{"compound": "monoclinic Ni3 O16 Zn10", "space_group": "P2/m", "method": "r2SCAN+U", "bulk modulus B0 [GPa]": 147}
{"compound": "monoclinic Cs3 F6 Nb2 O6 Ta1", "space_group": "Pc", "method": "r2SCAN meta-GGA", "bulk modulus B0 [GPa]": 57}
{"compound": "tetragonal Ba2 O5 Ti2", "space_group": "P4/mmm", "method": "r2SCAN meta-GGA", "bulk modulus B0 [GPa]": 132}
{"compound": "tetragonal Cu1 O1 Rb1", "space_group": "I4/mmm", "method": "r2SCAN+U", "bulk modulus B0 [GPa]": 31}
{"compound": "tetragonal Ga1 In1 Te4 Tl2", "space_group": "I-42m", "method": "r2SCAN+rVV10", "bulk modulus B0 [GPa]": 28}
{"compound": "monoclinic Cu8 O8 Pb3 Zn1", "space_group": "P2/c", "method": "r2SCAN+U", "bulk modulus B0 [GPa]": 66}
{"compound": "ternary skutterudite Ge3Ir2Se3", "space_group": "R-3", "method": "r2SCAN meta-GGA", "bulk modulus B0 [GPa]": 120}
{"compound": "MgHgIn2", "space_group": "P4/mmm", "method": "r2SCAN+rVV10", "bulk modulus B0 [GPa]": 49}
{"compound": "monoclinic ordered Mg0.5Cd0.5Sb2", "space_group": "C2", "method": "r2SCAN+rVV10", "bulk modulus B0 [GPa]": 35}
{"compound": "NiScO3", "space_group": "P21/c", "method": "r2SCAN+U", "bulk modulus B0 [GPa]": 205}
{"compound": "BiCuSn3Se5", "space_group": "P3m1", "method": "r2SCAN meta-GGA", "bulk modulus B0 [GPa]": 54}
{"compound": "rhombohedral Be3 Ni3 P1", "space_group": "R3m", "method": "r2SCAN meta-GGA", "bulk modulus B0 [GPa]": 176}